Calculated properties

We ran DFT (r2SCAN) on Ac4SbAs2N (I-42d) and found that its density ρ is 7.76 g/cm3, its decomposition energy ΔE_d (compound minus competing phases) is 50 meV atom⁻¹ and its energy of cohesion is 4.94 eV per atom.
When Ba16TiOsW6O40 (P1) is calculated with DFT (r2SCAN), the ε_elec from r2SCAN is 4.33.
We ran DFT (r2SCAN) on Zr19N20 (P-3m1) and found that its magnetic moment is 0.0 μB/atom.
When TaCs3O4 (Pmmn) is calculated with r²SCAN+rVV10, the density ρ is 5.48 g/cm3, the decomposition energy ΔE_d (compound minus competing phases) is 5 meV atom⁻¹ and the energy of cohesion is 5.23 eV per atom.